Computed values

| Formula | Functional | Single-crystal elastic constant C33 [GPa] | Single-crystal elastic constant C44 [GPa] | Single-crystal elastic constant C66 [GPa] | experiment |
|---|---|---|---|---|---|
| ZnO | HSE06+D3 | 222 | 40.8 | 42.9 | C33 210.9 GPa (zincite, single crystal, 298 K), C44 42.3 GPa (single crystal), C66 45 GPa (hexagonal 6 mm, single crystal, 298 K) |